{"compound": "HoTl", "space_group": "Pm-3m", "system": "(321) surface", "method": "r2SCAN meta-GGA", "work function [eV]": 3.5}
{"compound": "CuRh2Sr2 (0 0 1) surface", "space_group": "Immm, No. 71", "method": "r2SCAN meta-GGA", "work function [eV]": 1.9}
{"compound": "CuNTi3 (0 1 1) surface", "space_group": "Cmcm, No. 63", "method": "r2SCAN meta-GGA", "work function [eV]": 3.8}
{"compound": "Na6PdSn2 (0001) surface", "space_group": "R-3m, No. 166", "method": "DFT-LDA", "work function [eV]": 2.9}
{"compound": "Pd20Te7 (0001) surface", "space_group": "R-3, No. 148", "method": "r2SCAN+rVV10", "work function [eV]": 4.7}
{"compound": "Co2Ni5 (5 1 -1) surface", "space_group": "C2/c, No. 15", "method": "r2SCAN meta-GGA", "work function [eV]": 4.8}
{"compound": "Nd5Pd2Bi", "space_group": "I4/mcm", "system": "(112) surface", "method": "r2SCAN meta-GGA", "work function [eV]": 2.8}
{"compound": "body-centered cubic V (3 1 0) surface", "method": "r2SCAN meta-GGA", "work function [eV]": 3.9, "experimental value": "V (Im-3m): work function = 4.3 eV (bulk)"}
{"compound": "AsBeZr2 (1 1 1) surface", "space_group": "P2_1/m, No. 11", "method": "r2SCAN meta-GGA", "work function [eV]": 3.9}
{"compound": "La2In", "space_group": "P-6m2", "system": "(11-20) surface", "method": "r2SCAN meta-GGA", "work function [eV]": 3.2}
{"compound": "Cu4Mg8Y (1 1 0) surface", "space_group": "I4/mmm, No. 139", "method": "r2SCAN meta-GGA", "work function [eV]": 3.7}
{"compound": "AuCs4 (3 1 1) surface", "space_group": "Cmmm, No. 65", "method": "r2SCAN+rVV10", "work function [eV]": 1.9}
{"compound": "Ga3ZnZr3 (0 0 1) surface", "space_group": "Cmcm, No. 63", "method": "r2SCAN meta-GGA", "work function [eV]": 4.2}
{"compound": "AsSe4Te (1 0 0) surface", "space_group": "C2/m, No. 12", "method": "r2SCAN+D3", "work function [eV]": 5.5}
{"compound": "MoRe2Ti3 (1 2 0) surface", "space_group": "Cmmm, No. 65", "method": "r2SCAN meta-GGA", "work function [eV]": 3.8}
{"compound": "HfRh", "space_group": "Pm-3m", "system": "(210) surface", "method": "r2SCAN+rVV10", "work function [eV]": 3.9}
{"compound": "GaNSr2 (0 0 1) surface", "space_group": "Cmcm, No. 63", "method": "r2SCAN meta-GGA", "work function [eV]": 2.3}
{"compound": "CaPt2Zn4 (2 1 1) surface", "space_group": "P4_2/mnm, No. 136", "method": "r2SCAN meta-GGA", "work function [eV]": 4.0}
{"compound": "Mn2Ni (1 0 3) surface", "space_group": "I4/mmm, No. 139", "method": "r2SCAN meta-GGA", "work function [eV]": 4.4}
{"compound": "Mg2Si", "space_group": "Pnma", "system": "(112) surface", "method": "r2SCAN meta-GGA", "work function [eV]": 3.8}
{"compound": "AlGa3Zr3 (0 0 1) surface", "space_group": "C2/m, No. 12", "method": "r2SCAN meta-GGA", "work function [eV]": 4.7}
{"compound": "BaCu2Sb2 (1 1 2) surface", "space_group": "P4/nmm, No. 129", "method": "r2SCAN meta-GGA", "work function [eV]": 3.8}
{"compound": "MnP-type GePt (1 0 1) surface", "space_group": "Pnma, No. 62", "method": "r2SCAN+rVV10", "work function [eV]": 5.1}
{"compound": "B6Hf2Y (10-12) surface", "space_group": "P6/mmm, No. 191", "method": "r2SCAN meta-GGA", "work function [eV]": 3.7}
{"compound": "MnMoN2", "space_group": "Pbcm", "system": "(001) surface", "method": "r2SCAN meta-GGA", "work function [eV]": 3.7}
{"compound": "AlIr3Pr2 (11-23) surface", "space_group": "R-3m, No. 166", "method": "r2SCAN meta-GGA", "work function [eV]": 3.4}
{"compound": "Mo3NZn2 (3 1 0) surface", "space_group": "P4_132, No. 213", "method": "r2SCAN+rVV10", "work function [eV]": 4.5}
{"compound": "CaOY2 (11-26) surface", "space_group": "R-3m, No. 166", "method": "r2SCAN meta-GGA", "work function [eV]": 2.8}
{"compound": "Pd2Y3 (11-20) surface", "space_group": "R-3, No. 148", "method": "r2SCAN+rVV10", "work function [eV]": 3.0}
{"compound": "MnTa (2 1 1) surface", "space_group": "Pm-3m, No. 221", "system": "without spin polarization", "method": "r2SCAN meta-GGA", "work function [eV]": 3.8}
{"compound": "C3TaTi2 (1 0 3) surface", "space_group": "Immm, No. 71", "method": "r2SCAN meta-GGA", "work function [eV]": 3.9}
{"compound": "AlGe3Sr2 (2 1 0) surface", "space_group": "Pnma, No. 62", "method": "r2SCAN meta-GGA", "work function [eV]": 3.6}